Calculated properties

An O atom (bonded to 1 Ga and 2 Zn; 1.89 Å from the defect) at an O vacancy (charge +2; the missing O was bonded to 2 Ga and 1 Zn; nearest metals Ga at 1.9 Å, Zn at 1.9 Å, Ga at 2.0 Å, Zn at 3.2 Å and Zn at 3.3 Å) in a-InGaZnO₄ cooled at a rate of 3 × 10¹² K/s was studied in DFT (r2SCAN) (remark: such values missed their lab check; a learned potential made the glass; the sign means little, as η is near 1), where its quadrupole coupling C_Q of ¹⁷O equals 4.87 MHz and its field-gradient asymmetry η equals 0.91.